DFT results

Al2CN2O2 [P63/mmc] / revTPSS / electron band mass: 1.57 m_0
tetragonal Mg2SiGeAs4 [I-4, no. 82] / mTASK / electron band mass: 0.56 m_0
In3AlP3Sb [Cm] / r²SCAN / electron band mass: 0.10 m_0
monoclinic GaNaSe2O8 [C2/m, no. 12] / HSE12s / electron band mass: 0.49 m_0
cubic GaPdZrLi [F-43m, no. 216] / SOGGA / electron band mass: 1.17 m_0
InBNAs [Amm2] / r2SCAN+D3(BJ) / electron band mass: 0.26 m_0
Ba2MgF6 [I4/mmm] / mBJ / electron band mass: 0.83 m_0
monoclinic ScSb3Se4Te2 [Pm, no. 6] / rVV10 (remark: doubtful) / electron band mass: 0.17 m_0
Ba2PtO4 [Cmmm] / GGA-PBEsol (remark: doubtful: the gap is so narrow that the bands may be inverted) / electron band mass: 2.16 m_0
GaB4As5 [Cm] / HISS (remark: doubtful) / electron band mass: 0.28 m_0
cubic LiNaSe [F-43m, no. 216] / TASK / electron band mass: 0.33 m_0
triclinic Hg2Ag4Si2Te5Se3 [P1, no. 1] / GGA-PBEsol / electron band mass: 0.10 m_0
monoclinic SnThK2S4 [P2/m, no. 10] / r2SCAN+SOC / electron band mass: 0.92 m_0
tetragonal Ga2SiSe [I-42d, no. 122] / TASK / electron band mass: 0.21 m_0
rhombohedral AsSb3STe5 [R3m, no. 160] / HSE / electron band mass: 0.13 m_0
rhombohedral Al3In4PAs6 [R3m, no. 160] / r2SCAN+D3(BJ) / electron band mass: 0.08 m_0